First-principles data

According to rev-vdW-DF2, the reaction cyclo[CCH(O)CH2CH2CHCHCH2CH2]* + O* → cyclo[CCH(O)CH2CH2CCHCH2CH2]* + OH* on Rh(100) has a C-H bond length in the transition state (breaking bond) of 1.40 angstrom, a H-O bond length in the transition state (forming bond) of 1.33 angstrom, a TS imaginary mode frequency with a frozen slab (absolute value) of 1544 cm^-1, a Bader charge on the adsorbate in the transition state (net) of -1.35 e and a zero-point energy correction to the forward activation energy of -0.15 eV.